Calculated properties

When the Ir adatom on IrSi(011) (MnP-type, Si-terminated) (without reconstruction, thermodynamically most stable termination) is calculated with DFT-PBEsol (remark: the same calculation in r2SCAN missed its lab check on pure metals' adatoms; the perfect crystal would probably distort at 0 K; the crystal distorts easily, so it may depend on the cell; may not be converged with the cell's size), the activation energy of diffusion, formation plus migration (across [100], stoichiometric crystal at 300 °C) is 2.72 eV.